Computed values

DFT-HSE06 gives FePt$_{2}$Ga (100) [No. 139] (5.8 Å thick film) (remark: doubtful: it includes the strain energy of another functional's geometry) a surface energy σ of 1.8 J/m2.
SevenNet-l3i5 (machine-learned potential) gives Sr4Ta3NbO14 [Amm2] (remark: doubtful: the cell and its end members may not have kept one structure) an energy relative to the composition-weighted average of Sr$_{2}$Ta$_{2}$O$_{7}$ and Sr$_{2}$Nb$_{2}$O$_{7}$ in their Cmcm forms of -1.017 meV atom⁻¹.
SevenNet-0 (machine-learned potential) predicts that Ti3Ru [Cmcm] has an isotropic shear modulus μ (Hill approximation) of 17.71 GPa, an E$_{VRH}$ of 50.84 GPa, a Voigt-Reuss-Hill Poisson ratio ν$_{VRH}$ of 0.435, a polycrystalline longitudinal sound velocity of 4.924 km/s, an isotropic aggregate V$_{S}$ of 1.669 km/s and a θ$_{D}$ from the mean sound velocity of 224.4 K.
DFT-r2SCAN gives a neutral Te interstitial in Pt$_{2}$Te$_{3}$ [No. 167] (30-atom supercell) an electronic density of states near the Fermi level (within about 0.4 eV) of 0.497 states/eV per atom.